{"formula": "TaNb₂WC₂", "sg": "P3m1, No. 156", "case": "P3m1 order with 40% unlike pairs", "xc": "MS2", "calculated band gap [eV]": 0.0}
{"formula": "ordered Ga₀.₅Al₀.₅Sb₀.₂₅P₀.₂₅As₀.₅", "sg": "Aem2, No. 39", "xc": "LDA", "electron effective mass [m_e]": 0.14}
{"formula": "NbVO₄", "sg": "Cmmm, No. 65", "case": "+2.25% biaxial strain in the (001) plane, other dimensions held", "xc": "PBEsol", "remark": "not the ground state", "mean NN distance [Å]": 2.000, "d_min(O–first shell) [Å]": 1.981, "maximum first-shell bond length around oxygen [Å]": 2.034}
{"formula": "TaCu", "sg": "Pm3̄m, No. 221", "case": "started as P4/mmm", "xc": "PBE", "remark": "without LO-TO splitting", "highest phonon wavenumber at q = 0 (without LO–TO splitting) [cm⁻¹]": 147}